{"formula": "Sb2Se2Te", "sg": "R3m, rhombohedral", "case": "Sb-site Hg (next to 3 Se and 3 Te), 1/14 substitution", "xc": "rVV10", "remark": "doubtful", "c lattice constant [Å]": 29.29}
{"formula": "Ba2Sr6Mg", "sg": "Immm, orthorhombic", "xc": "AM05", "D(E) averaged from about 0.4 eV below to about 0.4 eV above EF [states/eV per atom]": 1.074}
{"formula": "BaAlSnH", "sg": "P3m1, trigonal", "xc": "PET-OMat-S (machine-learned potential)", "lowest ω_opt(Γ) (< 0 if imaginary) [cm-1]": 97.86}
{"formula": "ThCd2", "sg": "P6/mmm", "case": "(10-11) surface, 10.6 Å film", "xc": "PBEsol", "calculated VBM–CBM gap [eV]": 0.00}
{"formula": "Hf5Ir3", "sg": "P63/mcm", "case": "Sc substituting for Hf (8-fold site), 1 in 20", "xc": "r²SCAN", "lattice parameter along the a axis [Å]": 7.930, "c lattice constant [Å]": 5.511, "average nearest-neighbor distance at the 8-coordinate dopant site [Å]": 2.784, "change in cell volume per atom [%]": -0.209}
{"formula": "MoFeRh14", "sg": "P4/mmm, tetragonal", "case": "Rh-site Pd (site 2 of 5), 1/28 substitution", "xc": "r²SCAN+rVV10", "substitutional energy [eV]": -0.04}
{"formula": "Ti2TaRu4Al", "sg": "R3m, rhombohedral", "xc": "vdW-DF-cx", "D(E) averaged from about 0.4 eV below to about 0.4 eV above EF [states/eV per atom]": 0.182}
{"formula": "Zr3Ti3SiAs2", "sg": "P-62m", "case": "(10-10) surface, 6.0 Å film", "xc": "r²SCAN", "avg. NN distance rNN [Å]": 2.626, "film thickness measured between the outermost atomic centers [Å]": 4.514, "shortest nearest-neighbor distance [Å]": 2.519}
{"formula": "Mg3Hf2", "sg": "R-3m", "case": "(11-20) surface, 7.9 Å film", "xc": "LDA", "remark": "doubtful", "D(E) averaged from about 0.2 eV below to about 0.2 eV above EF [states/eV per atom]": 0.909}
{"formula": "Ti4CoCu3", "sg": "I4mm", "case": "neutral Ti-on-Cu antisite (next to 4 Co, 4 Cu and 6 Ti), 32-atom cell", "xc": "rev-vdW-DF2", "D(E) averaged from about 0.4 eV below to about 0.4 eV above EF [states/eV per atom]": 0.965}
{"formula": "Al6AsN5", "sg": "P31m, trigonal", "xc": "HSE06", "50th-percentile optical transition energy [eV]": 8.191}
{"formula": "NiAs-type IrSn", "case": "Ir-site Sb, Sb doping level: 8.33%", "xc": "r²SCAN", "lattice parameter along the a axis [Å]": 4.105, "c lattice constant [Å]": 5.513, "average nearest-neighbor distance at the 8-coordinate dopant site [Å]": 2.902, "change in cell volume per atom [%]": 3.634}
{"formula": "CsBi2F7", "sg": "Cmmm, orthorhombic", "case": "(100)-oriented surface, film 10.9 angstroms in thickness", "xc": "HISS", "ionization potential [eV]": 7.74}
{"formula": "InGa6As7", "sg": "Imm2", "case": "Be substituting for Ga (site 2 of 3), 1 in 12", "xc": "SCAN+rVV10", "calculated largest energy gap near the Fermi level [eV]": 0.619, "calculated electronic gap between occupied and empty levels [eV]": 0.000}
{"formula": "BaNiO2", "sg": "Cmcm, orthorhombic", "case": "(100)-oriented surface, film 5.6 angstroms in thickness", "xc": "GAM", "conduction band minimum below the vacuum level [eV]": 2.08}
{"formula": "In2AlPAs2", "sg": "P1", "case": "neutral As interstitial, 24-atom cell", "xc": "HSE12s", "remark": "doubtful", "total magnetization of the cell [μB]": 0.000, "maximum local spin moment [μB]": 0.000}
{"formula": "CaS2C2O6F6", "sg": "R-3, rhombohedral", "xc": "mBEEF", "calculated minimum direct band gap [eV]": 7.088}
{"formula": "BaYPt2", "sg": "P4/mmm", "xc": "HSE12", "calculated VBM–CBM gap [eV]": 0.00}
{"formula": "AgCu2GaS4", "sg": "Pmn21, orthorhombic", "case": "(010)-oriented surface, film 12.7 angstroms in thickness", "xc": "HSE06", "D(E) averaged from about 0.2 eV below to about 0.2 eV above EF [states/eV per atom]": 0.453}
{"formula": "YSc3Ni4", "sg": "R-3m, rhombohedral", "case": "(10-10)-oriented surface, film 5.1 angstroms in thickness", "xc": "r²SCAN", "work function [eV]": 3.31}
{"formula": "Y4Ga2O", "sg": "I4/mmm", "case": "(100) surface, 4.5 Å film", "xc": "r²SCAN+D3(BJ)", "ionization potential [eV]": 2.66}
{"formula": "ZnAs2F12", "sg": "P-1, triclinic", "case": "F-site O (site 6 of 6), 1/36 substitution", "xc": "r²SCAN+D3(BJ)", "calculated electronic gap between occupied and empty levels [eV]": 2.105}
{"formula": "BaSr2Fe2O6", "sg": "I4/mmm, tetragonal", "xc": "PBEsol", "remark": "not the ground state; without LO-TO splitting", "highest optical phonon frequency at Γ [cm-1]": 576}
{"formula": "enargite-type Cu3SbS4", "case": "S-site I (site 3 of 3), 1/16 substitution", "xc": "PET-MAD-S 1.6 (machine-learned potential)", "substitutional energy [eV]": 0.75}
{"formula": "MgHg2Te3", "sg": "Cmc21, orthorhombic", "case": "(100)-oriented surface, film 6.9 angstroms in thickness", "xc": "r²SCAN", "conduction band minimum below the vacuum level [eV]": 3.71}
{"formula": "In5Ga2P3As4", "sg": "Cm, monoclinic", "case": "neutral missing As atom (site 2 of 4), 42-atom supercell, elemental reference states", "xc": "AM05", "remark": "doubtful: it includes the strain energy of another functional's geometry", "formation energy E_f [eV]": 2.11}
{"formula": "CoTeI", "sg": "C2/m, monoclinic", "xc": "TM", "electron band mass [m_e]": 0.50}
{"formula": "IrAl3", "sg": "P63/mmc, hexagonal", "case": "Ir-site Pt, Pt doping level: 25%", "xc": "r²SCAN", "lattice parameter along the a axis [Å]": 4.286, "c lattice constant [Å]": 7.716, "average nearest-neighbor distance at the 11-coordinate dopant site [Å]": 2.688, "change in cell volume per atom [%]": 0.340}
{"formula": "Cu2ZnSnS4", "sg": "I-42m", "case": "W substituting for Sn, 1 in 5", "xc": "PBEsol", "substitutional energy [eV]": 1.44}
{"formula": "SrBi2O4", "sg": "R-3m, rhombohedral", "case": "Bi-site Pb, 1/8 substitution", "xc": "TASK", "calculated largest energy gap near the Fermi level [eV]": 2.513, "calculated electronic gap between occupied and empty levels [eV]": 0.489}
{"formula": "Ca2MgPd2", "sg": "Immm, orthorhombic", "case": "(100)-oriented surface, film 4.3 angstroms in thickness", "xc": "vdW-DF-cx", "remark": "doubtful: it includes the strain energy of another functional's geometry", "γ_surf [J/m^2]": 1.08}
{"formula": "C3N2H4I", "sg": "C2/m, monoclinic", "xc": "r²SCAN+D3(BJ)", "calculated minimum direct band gap [eV]": 3.057}